{"formula": "orthorhombic HfZrMo2Si2", "sg": "Pmn2_1", "xc": "SevenNet-l3i5 (machine-learned potential)", "ΔHf [eV atom⁻¹]": -0.74}
{"formula": "La2Au3AgAl4", "sg": "C222", "case": "Pb substituting for Al (site 2 of 3), 1 in 12", "xc": "optB86b-vdW", "density of states within about 0.4 eV of the Fermi energy [states/eV per atom]": 0.536}
{"formula": "Zr3Ni2Si4", "sg": "C2/m", "case": "(110) surface, 10.8 Å film", "xc": "DFT (r2SCAN)", "average nearest-neighbor distance [angstrom]": 2.390, "film thickness (nucleus to nucleus) [angstrom]": 9.529, "minimum interatomic distance [angstrom]": 2.197}
{"formula": "NaCl-type SnSe", "case": "As atom occupying a Se lattice site (AsSe), substitution level 1/16", "xc": "DFT (LDA)", "remark": "doubtful", "substitution energy [eV]": 0.78}